Q: What does transition-state theory on HSE06-D3(BJ)//r²SCAN+rVV10 give for the reaction SiCl2* → SiCl* + Cl* (decomposition of an adsorbed fragment; the group's Cl moves to a surface Si atom that is two bonds from its site) bridging the two atoms of one dimer (Si and Si) on otherwise unpassivated Si(001)-(2×1) (2.36 nm² surface cell) (remark: r2SCAN+rVV10 missed its lab check on barriers; a state with two lone dangling bonds may have a lower, spin-polarized form)?
A: The lg(k/s⁻¹) at 400 °C is 7.1, the lg(k/s⁻¹) at 600 °C is 8.3, the lg(k/s⁻¹) at 800 °C is 9.1 and the lg(k/s⁻¹) at 1000 °C is 9.7.

Task: estimate the transition-state theory on r²SCAN+rVV10 result for the etch step (*O)2Si(CH3)2 + HF(g) + NH3(g) → (*O)2SiF(CH3) + CH4(g) + NH3(g) (HF replacing CH3, with NH3 as the proton's relay) on amorphous SiO₂ functionalized with Si-CH₃ at 4.1 groups per nm² (Si center, neighbors before reaction O (1.64 Å), O (1.65 Å), C (1.84 Å) and C (1.85 Å), scission of the 1.84 Å bond, 1.45 nm² cell) (remark: this method missed its lab check on barriers; a higher saddle may lie on the way; may include the release of crowding strain; one patch of a glass that a learned potential made; one site of one small amorphous model).
Answer: base-10 logarithm of the first-order rate constant in s⁻¹ for reaction of the adsorbed reactant at 25 °C -12.2, base-10 logarithm of the first-order rate constant in s⁻¹ for reaction of the adsorbed reactant at 250 °C -2.3 and base-10 logarithm of the first-order rate constant in s⁻¹ for reaction of the adsorbed reactant at 600 °C 3.0

Q: What does transition-state theory on rev-vdW-DF2//r²SCAN+rVV10 give for the reaction SiH3CH3(g) → SiH2CH3* + H* (dissociative adsorption) at two neighbouring rebonded atoms at a step's foot (bare Ge and bare Ge) on 2×1-reconstructed Si(001) with rebonded SB steps, otherwise H-terminated (4.73 nm² surface cell) (remark: r2SCAN+rVV10 missed its lab check on barriers)?
A: The log₁₀ of the first-order rate constant for reaction from the adsorbed state, in s⁻¹, at 800 °C is 11.2 and the log₁₀ of the first-order rate constant for reaction from the adsorbed state, in s⁻¹, at 1000 °C is 11.4.

Q: What does transition-state theory on RPBE//r²SCAN+rVV10 give for the reaction N-Hf(NMe2)3* + NH3 → N-Hf(NH2)(NMe2)2* + HNMe2 (co-reactant's ligand exchange; following N-H* + Hf(NMe2)4 → N-Hf(NMe2)3* + HNMe2; the grafted Hf is bonded to one NH and one NH2 of the surface) on β-Si₃N₄(0001) with mixed NH₂ (6.0 per nm²) and NH (6.0 per nm²) termination (1.50 nm² surface cell) (remark: r2SCAN+rVV10 missed its lab check on barriers)?
A: The log₁₀ of the first-order rate constant for reaction from the adsorbed state, in s⁻¹, at 300 °C is 7.1 and the log₁₀ of the first-order rate constant for reaction from the adsorbed state, in s⁻¹, at 400 °C is 8.0.

Q: What does transition-state theory on RPBE//r²SCAN+rVV10 give for the etch step *RuO2 + *Cl → RuO2Cl(g) (the Ru is an adatom, and takes Cl from the terrace) on Ru(0001) with 4.0×10¹⁴ cm⁻² Cl adsorbed on the terrace (1.01 nm² surface cell) (remark: not checked against measurements; a higher saddle may lie on the way; the products lie above the transition state)?
A: The log10[k(25 °C)/s⁻¹] for crossing the barrier is 5.7, the log10[k(250 °C)/s⁻¹] for crossing the barrier is 8.8 and the log10[k(600 °C)/s⁻¹] for crossing the barrier is 10.5.

Task: estimate the transition-state theory on RPBE//r²SCAN+rVV10 result for the reaction CH3* + H* → CH2* + H2(g) (elimination from an adsorbed fragment; the group's H leaves with the other site's H, and its C atom bonds to that site) at an atom of a step's edge and a top atom bonded to it (C-CH3 and Si-H) on otherwise H-covered 4H-SiC(0001) with bilayer steps (2.62 nm² cell) (remark: not checked against measurements).
Answer: lg(k/s⁻¹) at 1100 °C 1.2, lg(k/s⁻¹) at 1350 °C 3.1 and lg(k/s⁻¹) at 1600 °C 4.5